Computed values

Task: estimate the r²SCAN result for BaAl2O3(TeO3) (P-1).
Answer: heat of formation -2.60 eV atom⁻¹

Q: What does r2SCAN+rVV10 give for trigonal Mn2Te2Se (P-3m1)?
A: The heat of formation is -0.61 eV atom⁻¹.

Q: What does r2SCAN+rVV10 give for TaOI2Cl (C2/m)?
A: The heat of formation is -1.53 eV atom⁻¹.

Task: estimate the r²SCAN result for tetragonal Ba2Mn3CuGe4 (P4/nmm).
Answer: heat of formation -0.45 eV atom⁻¹

Task: estimate the r2SCAN+rVV10 result for monoclinic Lu3RhO6 (P21/c).
Answer: heat of formation -3.09 eV atom⁻¹

Task: estimate the r2SCAN+rVV10 result for tetragonal MgTe (P4/nmm).
Answer: heat of formation -0.93 eV atom⁻¹
Experimentally, MgTe (wurtzite (B4), P63mc) has a formation enthalpy of -208 kJ/mol (298 K).

Task: estimate the r²SCAN result for monoclinic Ba2Al2Te5 (C2/c).
Answer: heat of formation -1.25 eV atom⁻¹

Q: What does r2SCAN+rVV10 give for monoclinic WAl2As4 (P21)?
A: The heat of formation is -0.28 eV atom⁻¹.

Task: estimate the r²SCAN result for orthorhombic CuIr2O5 (Pmma).
Answer: heat of formation -0.86 eV atom⁻¹

Q: What does r²SCAN give for CaMg5Bi3 (P-3m1)?
A: The heat of formation is -0.45 eV atom⁻¹.

Q: What does r²SCAN give for monoclinic LaSc3O6 (Pc)?
A: The heat of formation is -3.79 eV atom⁻¹.

Q: What does r2SCAN+rVV10 give for monoclinic RuSbTe4 (P2/m) (without spin polarization)?
A: The heat of formation is -0.19 eV atom⁻¹.